double perovskite La2MgGeO6, Y atom occupying a La lattice site, site fraction 1/8
functional: r²SCAN
a: 5.512 Å
lattice parameter c: 13.29 Å
mean dopant–neighbour distance over the 3 closest atoms: 2.322 Å
volume change per atom: -0.608 %